Simulation summary

When the (11-20) surface of rhombohedral AgGaSbCl (R3m, No. 160) (8.7 Å thick film) is calculated with PBE+rVV10L, the electron affinity (EA) is 3.8 eV.
When a neutral vacant Na site (Va_Na) (site 3 of 3) in trigonal Na14Mn2O9 (P-3, No. 147) (25-atom simulation cell) is calculated with r²SCAN, the net spin magnetic moment per cell is 9 μ_B and the largest on-site spin moment is 4.307 μ_B.